With HSE, we obtain for the Ta-Mn-Fe-Cd compound Ta2MnFe7Cd2 in Pm (remark: doubtful: it includes the strain energy of another functional's geometry) an enthalpy of formation of 0.31 eV per atom. Calculations on the Rh-Sn compound Rh3Sn4 in R-3m with r²SCAN yield an average volume per atom of 20.1 A^3/atom. Calculations on a free-standing 2D crystal of TiSe2 (titanium selenide) in P6_3/mmc (1L nanosheet) with TM yield a DOS within ~0.2 eV of E_F of 0.301 states/eV per atom. Calculations on a neutral vacancy on the Se sublattice in CdZn2SeTe2 in I-4m2 (30-atom cell, μ_i = μ_i(pure element)) with r2SCAN+SOC (remark: doubtful: it includes the strain energy of another functional's geometry) yield a ΔE_f of 3.44 eV. Calculations on ZrNb3CN3 in P3m1 with TM yield a DOS within ~0.4 eV of E_F of 0.381 states/eV per atom. With r2SCAN+SOC, we obtain for As substituting for Si in Ti3Si in Cmcm (1 in 8) (remark: doubtful: it includes the strain energy of another functional's geometry) a ΔE_sub of -0.61 eV. Calculations on the (100) surface plane of Ni-Cu-Ga compound Ni3Cu2Ga in Cmmm (5.5 Å slab) with HSEsol+SOC yield an E_vac − E_F of 4.90 eV. Calculations on S replacing N in Ga6NP2As3 in Pm (1/4 substitution) with HSE yield a theoretical width of the largest electronic gap close to E_F of 0.271 eV and a theoretical energy of the lowest unoccupied state relative to the highest occupied state of 0.000 eV.